Calculated properties

1. monoclinic HfO2, B substitutional on Hf (B_Hf), charge state -1, off-site B (interstitial–vacancy-like), free-carrier scattering neglected, defect concentration 1×10²⁰ cm⁻³: HSE06 (partly with r²SCAN force constants) + T-matrix and Boltzmann transport (remark: the same calculation in r2SCAN missed its lab check on dopants that give free carriers; the host's anharmonic force constants fit less well than usual) avg. phonon-defect scattering rate (ΔM only, f = 1.5 THz) 0.85 ns⁻¹, avg. phonon-defect scattering rate (ΔM only, f = 2 THz) 2.5 ns⁻¹, avg. phonon-defect scattering rate (ΔM only, f = 3 THz) 14 ns⁻¹, avg. phonon-defect scattering rate (ΔM only, f = 4 THz) 38 ns⁻¹, avg. phonon-defect scattering rate (ΔM only, f = 6 THz) 53 ns⁻¹, avg. phonon-defect scattering rate (ΔM only, f = 8 THz) 17 ns⁻¹
2. C (Fd-3m), Ti on C's site, neutral, 1e20 defects/cm³: r²SCAN + T-matrix and Boltzmann transport (remark: this method missed its lab check) avg. phonon-defect scattering rate (ΔM only, f = 4 THz) 0.46 ns⁻¹, avg. phonon-defect scattering rate (ΔM only, f = 6 THz) 3.1 ns⁻¹, avg. phonon-defect scattering rate (ΔM only, f = 8 THz) 17 ns⁻¹, avg. phonon-defect scattering rate (ΔM only, f = 12 THz) 310 ns⁻¹, avg. phonon-defect scattering rate (ΔM only, f = 16 THz) 100 ns⁻¹, avg. phonon-defect scattering rate (ΔM only, f = 24 THz) 73 ns⁻¹